r2SCAN meta-GGA gives the (001) surface of CaCoAlO4 in Pnma (no spin) a surface energy of 2.13 J/m2.
r2SCAN meta-GGA gives SrIrO3 in Cmmm a density of 8.87 g/cm³, a cohesive energy of 5.25 eV/atom and a states at Fermi level of 0.35 per eV per atom.
r2SCAN meta-GGA gives the (010) face of LaBiGa2O6 in Cmc21 a surface energy of 1.23 J/m2.
r2SCAN meta-GGA predicts that Nd3SbSe3 in R3c has a bulk modulus of 63 GPa.